Ge1 Li2 Se3 (No. 36) was studied in r²SCAN+rVV10, where its bulk modulus B equals 33 GPa.
SnTe (tin telluride) (No. 62) was studied in r²SCAN+rVV10, where its bulk modulus B equals 25 GPa. Measurements on SnTe (cubic, Fm-3m) find a bulk modulus of 43.5 GPa (300 K).
Within r²SCAN+U, Hg2WO4 (mercurous tungstate) (No. 15) is found to have a bulk modulus B of 65 GPa.
Within r²SCAN, BaGd2O4 (Pnma) is found to have a bulk modulus B of 117 GPa.
Al9 C5 Mn2 N1 (No. 156) was studied in r²SCAN, where its bulk modulus B equals 127 GPa.
Within r²SCAN, BaSn3 intermetallic (No. 194) is found to have a bulk modulus B of 33 GPa.
Within r²SCAN+U, Cu5TaO6 (P-1) is found to have a bulk modulus B of 118 GPa.
Within r²SCAN, Li3Pd2Tl4 intermetallic (No. 164) is found to have a bulk modulus B of 58 GPa.
Within r²SCAN, KSr3Ta4O12 (Im-3) is found to have a bulk modulus B of 190 GPa.
lead zirconium oxide (Pb6ZrO8) (No. 14) was studied in r²SCAN, where its bulk modulus B equals 23 GPa.
calcium lanthanum titanium nitride (Ca3LaTi4N8) (No. 35) was studied in r²SCAN, where its bulk modulus B equals 144 GPa.
Within r²SCAN, PtPHSe (Pc) is found to have a bulk modulus B of 37 GPa.
Within r²SCAN+rVV10, β-antimony tribromide is found to have a bulk modulus B of 10 GPa.
Within PBEsol, half-Heusler TiNiGe (F-43m) is found to have a bulk modulus B of 161 GPa.
Al11O15N (P1) was studied in r²SCAN+rVV10, where its bulk modulus B equals 223 GPa.
YCrB4 (Pbam) was studied in r²SCAN+rVV10, where its bulk modulus B equals 206 GPa.
Within r²SCAN, lutetium tantalum oxide (Lu3TaO7) (No. 20) is found to have a bulk modulus B of 160 GPa.
Within r²SCAN, B1 Cr3 N1 (No. 63) is found to have a bulk modulus B of 202 GPa.
Cr1 Cu3 Ho1 O12 Ti3 (No. 13) was studied in r²SCAN+U, where its bulk modulus B equals 229 GPa.
Within r²SCAN, LaPtAl3 intermetallic (No. 107) is found to have a bulk modulus B of 98 GPa.
Within r²SCAN, Ba4CaTiNb2O12 (R3m) is found to have a bulk modulus B of 128 GPa.
Ca1 Mg2 O8 P2 (No. 147) was studied in r²SCAN, where its bulk modulus B equals 90 GPa.
MgAgGa intermetallic (No. 62) was studied in r²SCAN, where its bulk modulus B equals 70 GPa.
Ge2 P1 Te4 Tl1 (No. 160) was studied in r²SCAN, where its bulk modulus B equals 30 GPa.